Cl-terminated α-cristobalite SiO2(101) (4.9 Cl nm⁻²), etch step (*O)2SiCl2 + HCl(g) → (*O)SiCl3 + *OH (HCl breaking the Si-O back bond; once the site has reacted with 1 HCl), simulation cell of 1.63 nm² / transition-state theory on HSE06-D3(BJ)//r2SCAN+rVV10 (remark: r2SCAN+rVV10 missed its lab check on barriers) / log₁₀ of the barrier-crossing rate (s⁻¹ per free site) from the gas phase at 25 °C and 1 Torr: -23.5 / log₁₀ of the barrier-crossing rate (s⁻¹ per free site) from the gas phase at 250 °C and 1 Torr: -12.6 / log₁₀ of the barrier-crossing rate (s⁻¹ per free site) from the gas phase at 600 °C and 1 Torr: -6.8 / log₁₀ of the surface reaction rate constant k (s⁻¹) from the adsorbed state at 25 °C: -16.4
GaN:Zr (P6₃mc) with [Zr] = 6.1×10²⁰ cm⁻³ (1.39% of Ga sites), periodically doped with neutral impurities, r2SCAN cell parameters from before doping, excluding SOC / TASK on r2SCAN geometries (remark: the same calculation in HSE06 missed its lab check) / calculated band gap change of the undoped host at the same electron concentration in a jellium background: -0.024 eV / blue shift of the absorption edge of the undoped host at the same electron concentration in jellium: 1.050 eV / electron optical mass in the jellium-doped pure host at equal carrier density: 0.362 m0 / unscreened plasma frequency of the undoped host with the same number of electrons in a jellium background: 1.53 eV
Ga2O3 in the amorphous phase, O atom (of a hydroxyl; neighbours Ga at 1.91 Å (which has 3 O), Ga at 2.00 Å (5 O); H at 0.963 Å; 0.96 Å from the defect) at interstitial H (charge -1; as a hydroxyl; nearest metals Ga at 2.5 Å, Ga at 2.6 Å, Ga at 3.1 Å, Ga at 3.1 Å and Ga at 3.2 Å) / DFT-r2SCAN (remark: such values missed their lab check; a learned potential made the glass; metals trap two of the electrons; includes a lasting rearrangement of the glass) / C_Q(¹⁷O): -7.03 MHz / EFG tensor asymmetry: 0.45
interstitial O near the interface of amorphous SiO2 on amorphous InGaZnO4 (model 2), 1.1 Å into the amorphous SiO2 from interface 2, bonded to 1 In + 1 O at charge +1, bonded to 3 In at charge -2 / TASK (remark: one site in one model; shallow levels aren't counted; includes a wider rearrangement of the stack; the defect moves or rebonds away from this site; its depth differs with its charge) / stable charge state at the VBM of amorphous InGaZnO4: 1 e / charge state of lowest formation energy at the conduction band minimum of amorphous InGaZnO4: -2 e
aqueous-phase Si–H hydrolysis by H2O in the Si(SiH3)3-H cluster model of Si, in neat water with 6 additional explicit waters, direct route without adduct formation / LC-ωPBE-D3(BJ)/SMD//B3LYP-D4 (remark: this method missed its lab check; the change with temperature is unreliable) / log₁₀(k_TST/s⁻¹) per bond (pure H₂O, 80 °C): -9.0 / log₁₀(k_TST/s⁻¹) per bond (pure H₂O, 160 °C): -6.6
gas-phase ligand exchange MoOCl4 + Al(N(CH3)2)3 → MoO(N(CH3)2)Cl3 + Al(N(CH3)2)2Cl / transition-state theory with Eckart tunneling on PW6B95-D3(BJ)//ωB97X-D3(BJ) (ωB97X-V for some structures) (remark: not checked against measurements; in ωB97M-V at 300 °C it's limited by collisions, so only an upper bound; overstated, as the saddle lies below the reactants) / log10 rate constant (cm3 molecule-1 s-1, 100 °C, high-P limit): -9.7 / log10 rate constant (cm3 molecule-1 s-1, 200 °C, high-P limit): -9.6 / log10 rate constant (cm3 molecule-1 s-1, 300 °C, high-P limit): -9.6 / log10 rate constant (cm3 molecule-1 s-1, 400 °C, high-P limit): -9.8
3C-SiC in F-43m, C on Si's site next to interstitial H, 3C polytype, charge +1, C3v symmetry, local vibrational mode: the 3rd highest of 4, mostly of atoms other than the defect's H and C, in a phonon gap / DFT-r2SCAN (remark: its lab check passed, but had no case like this) / ω_harm: 671 cm⁻¹ / vibrational wavenumber in the harmonic approximation using a cell with 90 sites and a single k point: 670 cm⁻¹
the reaction CHCHCHC* → CCHCHC* + H* on Rh(100) / harmonic transition-state theory on optB88-vdW//rev-vdW-DF2 (remark: the same calculation in rev-vdW-DF2 missed its lab check on barriers) / log10(k_f/s⁻¹) at 200 °C: 10.3 / log10(k_f/s⁻¹) at 300 °C: 10.8 / log10(k_f/s⁻¹) at 400 °C: 11.3 / log10 of the reverse rate constant in s⁻¹ at 300 °C, per site at unit coverages: 6.7
AsH3 on the (111) face of fluorinated bixbyite Y2O3 with 3.1 bridging F/nm², molecular adsorption, coverage 0.52 nm⁻² / r2SCAN+rVV10 / d_min(As_ads-Y_surf): 3.18 Å / largest adsorption-induced change in As-H bond length: -0.012 Å
Ir(C2H4)–acac bond cleavage in Ir(C2H4)(acac)*, leaving Ir(C2H4)* and acac*, on Ir(100), acac: acetylacetonate / rev-vdW-DF2 (remark: this method missed its lab check; the saddle is mainly another motion than the bond's breaking) / activation barrier relative to the adsorbed reactant: 0.25 eV
SiHCl3(ads) → SiCl3(ads) + H(ads) on Si-terminated CoSi2(111), CO-precovered at 3.6 nm⁻², in-plane cell area 1.12 nm² / harmonic transition-state theory on RPBE//rev-vdW-DF2 (remark: may be too fast, as any rise to the separated fragments isn't counted; the reactant is unbound in this method, so this means little) / log10(k_f/s⁻¹) at 200 °C: 3.1 / log10(k_f/s⁻¹) at 300 °C: 4.7 / log10(k_f/s⁻¹) at 400 °C: 5.9
amorphous Ga-Zn oxide (Ga:Zn = 1:1), O atom (bonded to 1 Ga and 3 Zn; 3.34 Å from the defect) at an O vacancy holding two H (charge +2; as one H on metal and a hydroxyl; the missing O was bonded to 2 Ga and 1 Zn; nearest metals Ga at 1.5 Å, Zn at 2.4 Å, Ga at 2.5 Å, Zn at 3.1 Å and Zn at 3.3 Å) / LAK on r2SCAN geometries (remark: such values missed their lab check; a learned potential made the glass) / C_Q(¹⁷O): -2.84 MHz